Computed values

We ran rigid-ion Morse (force field) on GeSi3O8 (space group P2/m) ((001) biaxial strain, ε = +1%) and found that its energy relative to the unstrained cell is 3.059 meV/atom and its mean in-plane stress, positive in tension is 5.705 GPa. When TaMoN2 (space group P-6m2) is calculated with PBE, the density of states within about 0.2 eV of the Fermi level is 0.466 states/eV per atom and the mean Fermi velocity is 4.662 10⁵ m/s.